Simulation summary

HSE06 gives cubic Pt6CuSb in Fm-3m a lowest zone-center optical phonon frequency (negative if imaginary) of 13.78 1/cm. PBEsol gives cubic Sn3InN in Pm-3m a lowest zone-center optical phonon frequency (negative if imaginary) of -169.7 1/cm. r2SCAN gives monoclinic Sr2LaYAg2Se6 in Cm (on the lattice of Sr2YLuAg2Se6) a lowest zone-center optical phonon frequency (negative if imaginary) of 20.32 1/cm. r2SCAN predicts that ilmenite sodium metaniobate (+2% biaxial strain in the (0001) plane, other dimensions held) has a lowest zone-center optical phonon frequency (negative if imaginary) of 157.0 1/cm, an orientationally averaged electronic relative permittivity εr,∞ of 3.727, a static refractive index n(0) averaged over directions of 1.931 and a birefringence (ne − no) of -0.394. r2SCAN predicts that hexagonal NaAcSbH in P-6m2 has a lowest zone-center optical phonon frequency (negative if imaginary) of 68.95 1/cm. HSE06 predicts that hexagonal Ag5Si in P-62m has a lowest zone-center optical phonon frequency (negative if imaginary) of 68.30 1/cm. r2SCAN gives tetragonal Mo2Si in I4/mcm a lowest zone-center optical phonon frequency (negative if imaginary) of 142.4 1/cm. MEAM (force field) predicts that A15 V3Pt in Pm-3n (+0.75% uniaxial strain along [110]) has a lowest zone-center optical phonon frequency (negative if imaginary) of 101.4 1/cm. PBEsol predicts that hexagonal HfZrCSb in P63mc has a lowest zone-center optical phonon frequency (negative if imaginary) of 65.35 1/cm, an ab-plane electron-phonon resistivity at 300 K of 17.70 μΩ-cm, a c-axis resistivity due to electron-phonon scattering at 300 K of 30.69 μΩ-cm, an electron-phonon coupling strength λ of 0.482 and a 300 K electron mean free path of 6.250 nm. PBEsol gives Ti4Ru in I4/m a lowest zone-center optical phonon frequency (negative if imaginary) of 127.5 1/cm. PBEsol predicts that orthorhombic Na2InGaH4 in Amm2 has a lowest zone-center optical phonon frequency (negative if imaginary) of -33.68 1/cm. HSE06 gives monoclinic AgZnAlTe3 in Cm a lowest zone-center optical phonon frequency (negative if imaginary) of 37.79 1/cm.